First-principles data

| Formula | Symmetry | Case | Method | Result |
|---|---|---|---|---|
| tetragonal In<sub>2</sub>GaP<sub>3</sub> | I-4m2 | - | PET-OMAD-S (machine-learned potential) | polycrystalline shear modulus in the Voigt-Reuss-Hill approximation 34.22 GPa; Young's modulus (Voigt–Reuss–Hill average) 88.12 GPa; elastic modulus C<sub>11</sub> 122.2 GPa; elastic modulus C<sub>12</sub> 29.97 GPa; elastic modulus C<sub>13</sub> 53.99 GPa; elastic modulus C<sub>33</sub> 102.1 GPa |
| CsYTe2 | R-3m | - | LDA (VWN) | hole effective mass (harmonic mean over directions) 0.318 m_0 |
| tetragonal BaCu<sub>2</sub>Se<sub>2</sub> | I4/mmm | -1.5% (001) biaxial strain, out-of-plane dimension fixed | DFT-r2SCAN | strain energy E<sub>s</sub> 4.716 meV atom⁻¹; mean in-plane stress σ<sub>∥</sub> (positive = tensile) -2.267 GPa |
| rhombohedral Ge<sub>2</sub>STe | R3m | biaxial ε<sub>∥</sub> = -0.75%, (0001) plane | rev-vdW-DF2 | elastic modulus C<sub>13</sub> 25.44 GPa; elastic modulus C<sub>33</sub> 41.74 GPa; elastic modulus C<sub>44</sub> 38.10 GPa; strain energy E<sub>s</sub> 0.823 meV atom⁻¹; mean in-plane stress σ<sub>∥</sub> (positive = tensile) -0.750 GPa; Hill-averaged Poisson ratio 0.226 |